Calculated properties

Task: estimate the the study of adsorption in HSE06 (starting from r2SCAN's structures) result for a (131) slab of Zr6CN5 [C2/m, No. 12].
Answer: CO adsorption energy (HSE06) -0.876 eV

Q: What does HSE06 give for InAlS3 [P6_1, No. 169]?
A: The calculated band-gap energy is 3.47 eV.

Q: What does HSE06 give for SrInI3 [Cmcm, No. 63]?
A: The calculated smallest direct gap is 3.72 eV and the calculated Eg^SOC is 3.38 eV.

Task: estimate the r2SCAN+rVV10 result for SnGeO3 [R-3, No. 148].
Answer: shear modulus 34 GPa and E-modulus 83 GPa

Task: estimate the r2SCAN+U result for MgNi2O4 [I4_1/amd, No. 141].
Answer: average volume per atom 10.0 Å^3/atom

Q: What does derived from HSE06, and from the study of doping limits (r2SCAN+rVV10, against HSE06's band edges) give for Hg3SeS2 [C2]?
A: The separation of the n-type and p-type Fermi-level pinning energies is 1.80 eV.

Task: estimate the r2SCAN result for a (010) slab of Sr8MnHf7N16 [C2/m, No. 12].
Answer: surface energy σ 1.15 J/m²

Q: What does r2SCAN give for Sc7ZrN8 [Fm-3m, No. 225]?
A: The shear modulus is 173 GPa and the E-modulus is 411 GPa.

Task: estimate the r2SCAN result for ScZr4Te8 [R-3m, No. 166].
Answer: calculated density 6.11 g cm⁻³, formation energy with respect to competing phases 24 meV/atom, E_coh per atom 4.58 eV per atom and density of states at the Fermi level 0.48 per eV per atom

Q: What does HSE06 give for Mg4VO5 [I4/m, No. 87]?
A: The calculated smallest direct gap is 3.33 eV.

Task: estimate the r2SCAN result for the (01-12) surface of La2Al17 [R-3m].
Answer: surface energy σ 0.91 J/m²

Task: estimate the r2SCAN result for a (041) slab of Ta7Mo5 [Cmmm, No. 65].
Answer: surface energy σ 3.02 J/m²

Task: estimate the r2SCAN result for the (001) surface of Pt4Cu3Sb [I4/mmm].
Answer: surface energy σ 1.11 J/m²

Q: What does r2SCAN give for YNi2Al3 [P6/mmm]?
A: The calculated density is 5.07 g cm⁻³, the formation energy with respect to competing phases is -7 meV/atom, the E_coh per atom is 4.72 eV per atom and the density of states at the Fermi level is 0.36 per eV per atom.

Q: What does r2SCAN give for NiSiO3 [C2/c, No. 15]?
A: The highest magnetic moment on any atom is 1.68 Bohr magnetons, the μ0M is 0.00 T and the energy change from FM to the most stable non-FM ordering is -2 meV per magnetic atom.

Task: estimate the r2SCAN result for interstitial He in Pd6Al5 [Immm].
Answer: E_bind (single He interstitial) -1.51 eV, relaxation volume of one He interstitial 5.5 Å3 and change in total magnetic moment of the cell on adding one He atom 0.00 Bohr magnetons

Q: What does PBEsol give for Zr6O [P-31m, No. 162]?
A: The calculated density is 6.78 g cm⁻³, the formation energy with respect to competing phases is 14 meV/atom and the density of states at the Fermi level is 0.60 per eV per atom.

Task: estimate the HSE06 result for NaTiO(BO3) [Pnma, No. 62].
Answer: calculated smallest direct gap 3.62 eV

Q: What does r2SCAN+U give for 3R-CuFeO2?
A: The particle elongation (Gibbs–Wulff construction) is 1.892, the equilibrium crystal shape (ECS) flatness is 1, the fraction of the Wulff shape covered by the predominant {hkl} family is 89 %, the Wulff-averaged surface energy is 0.84 J/m², the nanoparticle formation energy (size 5 nm) is -1.183 eV per atom and the sphericity of the equilibrium crystal shape is 0.80.

Q: What does r2SCAN give for a (110) slab of ZrNiBC [P4/nmm, No. 129] (no spin)?
A: The work function Φ is 3.78 eV.

Q: What does r2SCAN+rVV10 give for Be2SnSiP4 [I-4, No. 82]?
A: The bulk modulus B is 90 GPa.

Task: estimate the HSE06 result for Li4SrN2 [I41/amd].
Answer: calculated band-gap energy 1.83 eV

Task: estimate the r2SCAN result for a (001) slab of CoP [Pnma, No. 62].
Answer: work function Φ 5.12 eV

Task: estimate the r2SCAN+rVV10 result for HfGe2F8 [C2/m].
Answer: net spin moment 0.00 μ_B/atom